Calculated properties

Rb3BiO3 (P213) by r²SCAN → largest shear thickness coupling k2 1.4 %, largest clamped film e31f 0.10 C/m², largest harvesting figure 0.16 GPa